a-SiO2 slab with 4.1 surface OH per nm², reaction [C4H12NSi]* + Mo(cht)(CO)3 → [C4H12NSi]Mo(cht)(CO)2* + CO (Mo(cht)(CO)3 = tricarbonyl(cycloheptatriene)molybdenum) at a full inhibitor layer of bis(dimethylamino)dimethylsilane (bound by SiMe2(NMe2)2 + H* → SiC4H12N* + C2H7N; 2.1 per nm²), 1.45 nm² supercell, gas pressure 10 Pa | transition-state theory on optB88-vdW//r2SCAN+rVV10 (remark: not checked against measurements; one patch of a glass that a learned potential made; the reference layer relaxed to a lower form; the slab has a lower form; with estimated vibrations) | log10 of the rate constant of desorption of the gaseous product in s⁻¹ (250 °C): 12.9